First-principles data

At the r2SCAN on HSE06 geometries level, Y on La's site next to a vacancy of O in hexagonal La2O3 in P-3m1 (charge -1, spin 1/2, on the O site with 6 La at a mean 2.73 Å, about C1 symmetry, nucleus: La with 7 O at 2.31 to 2.76 Å, 6.74 Å from the atom with the most spin) (remark: this charge is never the stable one; the defect's images may have set the spin's place; the isotropic part lacks core polarization) shows an isotropic hyperfine constant a_iso of ¹³⁹La of 16.6 MHz and an anisotropic ¹³⁹La hyperfine coupling constant b (A∥ = a + 2b) of -0.34 MHz.

According to r2SCAN on HSE06 geometries, the lanthanum-silicon pair (La_Zr–Si_Zr) in m-zirconium dioxide (charge 0, spin 1/2, about C1 symmetry, nucleus: La with 8 O at 2.22 to 2.94 Å, part of the defect, 4.59 Å from the atom with the most spin) (remark: a lower, rearranged state exists; the isotropic part lacks core polarization) has an isotropic hyperfine constant a_iso of ¹³⁹La of 26.8 MHz and an anisotropic ¹³⁹La hyperfine coupling constant b (A∥ = a + 2b) of 10.6 MHz.

At the HSE level, La on Zr's site next to W on Hf's site in HfZrO4 in Pc (polar orthorhombic phase, Hf and Zr in alternate (001) planes, charge -3, spin 1, about C1 symmetry, nucleus: La with 8 O at 2.22 to 2.65 Å, part of the defect, 3.66 Å from the atom with the most spin) (remark: hardly checked against measurements for such a metal; the isotropic part lacks core polarization) shows an isotropic hyperfine constant a_iso of ¹³⁹La of 3.00 MHz and an anisotropic ¹³⁹La hyperfine coupling constant b (A∥ = a + 2b) of 0.46 MHz.